Computed values

| formula | symmetry | case | theory | remark | result |
|---|---|---|---|---|---|
| Rh | Fm3̄m | cleavage fracture on a (111) plane decorated with Co_Rh substitutional defects, Co coverage 4.0 atoms nm⁻² or 1 per 4 primitive 1×1 cells, no net cell charge, cleavage through a 2.19 Å interlayer gap, Co on the relaxed free surface after separation | r2SCAN meta-GGA | r2SCAN probably overstates the clean faces' magnetism | Bader charge of Co 0.45 e; shortest Co-Rh distance 2.59 Å; height of Co above the outermost host atom -0.06 Å; magnetic moment of Co 2.30 μB |
| clean Co(0001) surface | - | surface Co atom (bonded to 9 Co, and to W of the adsorbate; 0.1 Å below the adsorbate-free surface's top heavy atom) beside the adsorbed product of the step WF6 → WF5* + F*, θ = 1.19 nm⁻² | r²SCAN on r²SCAN+rVV10 geometries | the product may have lower forms | Bader charge of Co (ground state) -0.31 e; Bader charge of Co (with the core hole, counting its charge) -0.34 e; local spin moment of Co (ground state) 1.17 μB; local spin moment of Co (with the core hole) 0.23 μB |
| Co atom dissolved interstitially in amorphous MgAl₂O₄ | - | 0 charge state, average over supercells | r2SCAN meta-GGA | a learned potential made the glass | Bader charge of Co (at the start of migration) 0.12 e; net spin moment (at the start of migration) 2 μB; distance from Co to its nearest atom (at the start of migration) 2.01 Å; strain energy of the glass (at the start of migration) 1.18 eV |